Computed values

1. copper [Fm3̄m], interstitial-substitutional N-P pair (P on the Cu site), 108-site supercell, pair separation 4.02 Å, 1 common host neighbor, N coordinated by 6 Cu: PBEsol on rescaled r2SCAN geometries (remark: not checked against measurements; may not be converged with the k-mesh) binding energy (positive if they attract) -0.023 eV